Compound & Space group & Functional & Result \\
\hline
Rb$_{2}$Mg$_{2}$S$_{3}$ & C2/m, #12 & r2SCAN+rVV10 & rubidium 4p occupation number per atom 6.0; band center ε_4p − E$_{VBM}$ of occupied Rb states -10.52 eV; sulfur 3p occupation number per atom 5.4; band center ε_3p − E$_{VBM}$ of occupied S states -1.68 eV \\
LaCu$_{2}$Sb$_{2}$ & Cmcm, #63 & r²SCAN & antimony 5s occupation number per atom 1.6; Sb 5s-band center vs. E$_{F}$ (occupied states) -9.52 eV; antimony 5p occupation number per atom 3.6; Sb 5p-band center vs. E$_{F}$ (occupied states) -2.97 eV \\
Ti$_{2}$Ta$_{3}$Al$_{3}$ & Pmmm, #47 & r²SCAN & titanium 3d occupation number per atom 2.9; Ti 3d-band center vs. E$_{F}$ (occupied states) -1.60 eV; tantalum 5d occupation number per atom 4.1; Ta 5d-band center vs. E$_{F}$ (occupied states) -2.03 eV; aluminum 3p occupation number per atom 2.4; Al 3p-band center vs. E$_{F}$ (occupied states) -3.14 eV \\
BaIr$_{2}$In$_{2}$ & I4/mmm, #139 & r²SCAN & barium 5p occupation number per atom 5.9; Ba 5p-band center vs. E$_{F}$ (occupied states) -13.28 eV; iridium 5d occupation number per atom 8.2; Ir 5d-band center vs. E$_{F}$ (occupied states) -2.50 eV; indium 5s occupation number per atom 1.2; In 5s-band center vs. E$_{F}$ (occupied states) -5.89 eV \\
Ba$_{3}$Zn$_{8}$In$_{3}$ & Immm, #71 & r²SCAN & indium 5p occupation number per atom 2.8; In 5p-band center vs. E$_{F}$ (occupied states) -2.55 eV \\
C$_{12}$H$_{8}$N$_{2}$O$_{4}$Se & C2/c, #15 & r2SCAN+rVV10 & nitrogen 2p occupation number per atom 1.9; band center ε_2p − E$_{VBM}$ of occupied N states -8.40 eV; selenium 4p occupation number per atom 3.8; band center ε_4p − E$_{VBM}$ of occupied Se states -2.49 eV \\
C$_{14}$H$_{8}$Fe$_{2}$N$_{2}$O$_{8}$Se$_{2}$ & P2$_{1}$, #4 & r2SCAN+rVV10 & carbon 2p occupation number per atom 2.5; band center ε_2p − E$_{VBM}$ of occupied C states -5.74 eV; oxygen 2p occupation number per atom 4.4; band center ε_2p − E$_{VBM}$ of occupied O states -5.94 eV; selenium 4p occupation number per atom 4.1; band center ε_4p − E$_{VBM}$ of occupied Se states -2.65 eV \\
ZrAu$_{3}$ & Pmmn, #59 & r²SCAN & zirconium 4d occupation number per atom 3.1; Zr 4d-band center vs. E$_{F}$ (occupied states) -3.00 eV; gold 5d occupation number per atom 9.6; Au 5d-band center vs. E$_{F}$ (occupied states) -5.01 eV \\
CuAlGeTe$_{4}$ & I$\bar{4}$, #82 & r2SCAN+rVV10 & copper 3d occupation number per atom 9.8; band center ε_3d − E$_{VBM}$ of occupied Cu states -2.17 eV; aluminum 3p occupation number per atom 1.9; germanium 4s occupation number per atom 1.5; band center ε_4s − E$_{VBM}$ of occupied Ge states -9.47 eV; germanium 4p occupation number per atom 2.5 \\
La$_{2}$PtIn$_{8}$ & P4/mmm, #123 & r²SCAN & indium 5s occupation number per atom 1.1; In 5s-band center vs. E$_{F}$ (occupied states) -5.46 eV; indium 5p occupation number per atom 1.8; In 5p-band center vs. E$_{F}$ (occupied states) -2.97 eV \\
CsSrYCl$_{6}$ & P312, #149 & r2SCAN+rVV10 & cesium 5p occupation number per atom 6.0; band center ε_5p − E$_{VBM}$ of occupied Cs states -5.38 eV; yttrium 4d occupation number per atom 1.6; chlorine 3p occupation number per atom 5.6; band center ε_3p − E$_{VBM}$ of occupied Cl states -0.78 eV \\
Ni$_{6}$RhZn & Fmmm, #69 & r²SCAN & nickel 3d occupation number per atom 8.8; Ni 3d-band center vs. E$_{F}$ (occupied states) -2.17 eV; rhodium 4d occupation number per atom 8.5; Rh 4d-band center vs. E$_{F}$ (occupied states) -3.03 eV; zinc 3d occupation number per atom 10; Zn 3d-band center vs. E$_{F}$ (occupied states) -7.37 eV \\
Tl2Sn3Se6 & C2/m & r2SCAN+rVV10 & thallium 6s occupation number per atom 1.9; Tl 6s-band center vs. E$_{F}$ (occupied states) -5.25 eV; thallium 6p occupation number per atom 1.1; tin 5s occupation number per atom 1.5; Sn 5s-band center vs. E$_{F}$ (occupied states) -7.25 eV; tin 5p occupation number per atom 2.0 \\
rubidium magnesium trichloride (RbMgCl$_{3}$) & P6$_{3}$/mmc, #194 & r2SCAN+rVV10 & rubidium 4p occupation number per atom 6.0; band center ε_4p − E$_{VBM}$ of occupied Rb states -8.62 eV; chlorine 3p occupation number per atom 5.8; band center ε_3p − E$_{VBM}$ of occupied Cl states -1.42 eV \\
MnRhAl$_{2}$ & P4/mmm, #123 & r²SCAN & manganese 3d occupation number per atom 5.8; Mn 3d-band center vs. E$_{F}$ (occupied states) -2.85 eV; rhodium 4d occupation number per atom 8.5; Rh 4d-band center vs. E$_{F}$ (occupied states) -3.22 eV; aluminum 3p occupation number per atom 2.3; Al 3p-band center vs. E$_{F}$ (occupied states) -4.26 eV \\
Pr12Pt7In & I4/mcm & r²SCAN & indium 5p occupation number per atom 2.2; In 5p-band center vs. E$_{F}$ (occupied states) -1.45 eV \\